compound & case & theory & remark & E$_{des}$ of the gaseous product [eV] \\
\hline
GaN(10$\bar{1}$0) surface with one terminal Ga-F bond per top-layer Ga and one terminal N-H bond per top-layer N & etch step *GaF + *NH + HF(g) + HF(g) → *GaF-F + *NH-H + HF(g) (HF splitting its H-F bond over GaF and NH, with a second HF as the proton's relay), periodic slab with a lateral area of 0.99 nm² & RPBE//r2SCAN+rVV10 & not checked against measurements; a better way to the gas may need less & 0.10 \\
a-SiO$_{2}$ surface at a coverage of 4.1 Si-CH$_{3}$ nm⁻² & etch step (*O)2Si(CH3)2 + HF(g) + NH3(g) → (*O)SiF(CH3)2 + *OH + NH3(g) (HF breaking the Si-O back bond, with NH3 as the proton's relay), at the Si atom initially bonded to two O (1.64, 1.65 Å) and two C (1.84, 1.85 Å), 1.64 Å bond cleaved, 1.45 nm² surface cell & HSE06-D3(BJ)//r2SCAN+rVV10 with a CCSD(T) cluster correction & not checked against measurements; a better way to the gas may need less; may include the release of crowding strain; one patch of a glass that a learned potential made; one site of one small amorphous model & 0.60 \\
β-Si$_{3}$N$_{4}$(10$\bar{1}$0) with a mixed termination of 4.5 NH$_{2}$ nm⁻² and 4.5 NH nm⁻² & etch step (*N)2Si(OH)2 + H2O(g) + H2O(g) → (*N)Si(OH)3 + *NH + H2O(g) (H2O breaking the Si-N back bond, with a second H2O as the proton's relay; once the site has reacted with 1 H2O), periodic slab with a lateral area of 1.32 nm² & HSE06-D3(BJ)//r2SCAN+rVV10 & not checked against measurements; a better way to the gas may need less & 0.47 \\